DFT results

Within HSE06, Ru3GaC (Pm-3m) is found to have a density of states within about 0.2 eV of the Fermi level of 0.455 states/eV per atom, a shear modulus (Hill average) of 159.3 GPa, a Young's modulus (Hill average) of 402.7 GPa, an elastic constant C11 of 571.2 GPa, an elastic constant C12 of 140.7 GPa and an elastic constant C44 of 130.0 GPa.
rhombohedral iridium trioxide (R-3c) (+1% biaxial strain in the (11-20) plane) was studied in LDA, where its density of states within about 0.2 eV of the Fermi level equals 0.502 states/eV per atom.